{"formula": "amorphous HfO2/amorphous InGaZnO4 heterostructure", "case": "Zn atom (bonded to 4 O at 1.92 to 2.07 Å; 3.6 Å from the defect's centre; 1.2 Å into the amorphous HfO2 from the interface) at an O vacancy (charge +2; 2.4 Å into the amorphous InGaZnO4 from the interface) in a stack", "xc": "HSE06 ΔSCF", "remark": "atoms' shifts narrowly missed their lab check; one small model of the interface; includes a wider rearrangement of the stack; atoms move off their sites; the band offset between the layers probably has the wrong sign", "E_B − ⟨E_B⟩ for Zn 2p (average taken inside the amorphous InGaZnO4 without the defect) [eV]": -0.01}
{"formula": "HfC", "sg": "Fm-3m", "case": "in tension along [100], other stresses relaxed", "xc": "r2SCAN", "elastic strain energy per atom under a tensile strain of 1% [meV per atom]": 1.8, "elastic strain energy per atom under a tensile strain of 2.5% [meV per atom]": 10.9, "elastic strain energy per atom under a tensile strain of 5% [meV per atom]": 39.8, "elastic strain energy per atom under a tensile strain of 7.5% [meV per atom]": 81.7}
{"formula": "reactant complex of the gas-phase abstraction Ti(CH3)2Cp2 + H → Ti(CH2)(CH3)Cp2 + H2", "case": "2S+1 = 2", "xc": "PW6B95-D3(BJ)//ωB97X-D3(BJ)", "remark": "not checked against measurements", "H_rel (298 K, separated reactants as zero) [kJ mol⁻¹]": -1.8}
{"formula": "NH3 adsorbed on Ir(100)", "xc": "optB88-vdW//rev-vdW-DF2", "remark": "the same calculation in rev-vdW-DF2 missed its lab check on binding energies", "free energy of adsorption with harmonic vibrational contributions at 200 °C and 10 Pa [eV]": -0.23, "free energy of adsorption with harmonic vibrational contributions at 300 °C and 10 Pa [eV]": -0.01, "free energy of adsorption with harmonic vibrational contributions at 400 °C and 10 Pa [eV]": 0.20}
{"formula": "freestanding (101)-oriented HfO2 thin film 8 cation layers thick, cut from the ferroelectric orthorhombic Pca2_1 phase", "case": "c as the polar axis, uptake of 4 H2O per surface plus transfer of 1 H⁺ from the positive to the negative surface, cell area 36 Å²", "xc": "one-shot HSE06 on r2SCAN+rVV10 orbitals and geometries", "remark": "not checked against measurements; the bare film is only metastable", "H2O adsorption energy per cell relative to the bare film (negative = favorable) [eV]": -10.233}
{"formula": "α-cristobalite SiO2(101) with 4.9 single silanols per nm²", "case": "reaction CoCp(CO)2 → Co(C5H5)(CO)* + CO (neutral ligand's displacement), 1.63 nm² cell", "xc": "r2SCAN+rVV10", "R(Co-O) in the transition-state geometry, new bond [Å]": 2.04, "transition-state interatomic distance of the Co–C bond broken in the reaction [Å]": 2.40, "minimum possible magnitude of the imaginary frequency at the saddle point [1/cm]": 102}
{"formula": "amorphous mixed oxide of indium, gallium and zinc in the atomic proportions 3:1:2", "case": "hydroxyl's O at interstitial H (charge -1; with two electrons trapped on metals)", "xc": "HSE06 ΔSCF on r2SCAN geometries", "remark": "a learned potential made the glass; without the cell's charged background, about 0.2 eV higher per unit of positive charge; most sites may ionize in a larger cell; some sites aren't minima in HSE06; some sites include a lasting rearrangement of the glass; most sites are probably less stable than at charge +1", "site-averaged oxygen 1s core-electron binding energy shift (ΔCEBE) for the 3 sites bonded to 1 indium and 2 zinc atoms, relative to the oxygen mean in the defect-free film [eV]": 0.93}
{"formula": "amorphous In-Ga-Zn oxide (In:Ga:Zn = 2:3:1)", "case": "In atom (neighbours O at 2.05, 2.10, 2.14, 2.40 and 2.49 Å; nearest metal Ga at 3.15 Å; 2.13 Å from the defect) at an O vacancy holding one H (charge 0; as H on metal; the missing O was bonded to 2 In and 2 Ga; nearest metals Ga at 2.0 Å, In at 2.1 Å, Ga at 2.2 Å, In at 2.2 Å and Zn at 3.4 Å)", "xc": "LAK on r2SCAN geometries", "remark": "not checked against measurements; a learned potential made the glass; it may ionize in a larger cell; the isotropic part lacks core polarization; this form is never the stable one in HSE06", "¹¹⁵In hyperfine tensor average (A_xx + A_yy + A_zz)/3 [MHz]": 607, "A_min(¹¹⁵In) (hyperfine principal value of smallest magnitude) [MHz]": 593, "¹¹⁵In hyperfine coupling tensor principal component (intermediate in magnitude) [MHz]": 595, "¹¹⁵In A-tensor principal value (largest by absolute value) [MHz]": 632}
{"formula": "Si(110) surface with each topmost Si atom bonded to one F atom", "case": "etch step F2(g) → F (on the site's own Si and its neighbour Si) + F (on the site's own Si), with the surface's Si-Si (the named bond) parted (the first reaction of F2 near the Si-Si chain bond of (*Si)(*SiF)SiF2; once the site has reacted with 1 F2), 1.25 nm² slab model", "xc": "r2SCAN+rVV10", "remark": "this method missed its lab check on barriers; another bond may react more easily; no saddle was found", "E_act (measured from the beginning of the reaction pathway) [eV]": 0.00}
{"formula": "a-Ga-Zn-O (cation ratio Ga:Zn = 1:2)", "case": "H atom (of a hydroxyl; nearest O at 0.979 and 1.85 Å; its O has Ga at 1.90 Å (which has 4 O), Ga at 2.24 Å (5 O), Zn at 2.28 Å (4 O)) at interstitial H (charge +1; as a hydroxyl; nearest metals Ga at 2.4 Å, Zn at 2.5 Å, Zn at 2.5 Å, Zn at 2.7 Å and Zn at 2.7 Å)", "xc": "r2SCAN", "remark": "such values missed their lab check, which had only other elements; a learned potential made the glass; includes a lasting rearrangement of the glass", "²H C_Q [MHz]": 0.247, "asymmetry parameter η of the electric field gradient tensor": 0.06}
{"formula": "the gas-phase protolysis SiH2(OCH3)2 + H2 → SiH3OCH3 + CH3OH", "xc": "ωB97X-D3(BJ)", "length of the new silicon–hydrogen bond in the first reaction product [Å]": 1.48, "Mayer bond order (MBO) of the newly formed Si–H bond in the first product": 0.96, "Hirshfeld charge q(Si) in the first product [e]": 0.38, "distance between the newly bonded H and O atoms in the second product [Å]": 0.96, "BO_Mayer(H–O) of the new bond in product 2": 0.98}
{"formula": "Ti(0001) with S at the transition state for inward diffusion", "case": "1.9 S atoms per nm², between the lowest-energy site up to 2.15 Å below the surface and the lowest-energy site 2.15–4.3 Å below it", "xc": "rev-vdW-DF2", "remark": "magnetic, but relaxed without spin", "max. host atom displacement [Å]": 0.99, "host-lattice strain energy [eV]": 2.24}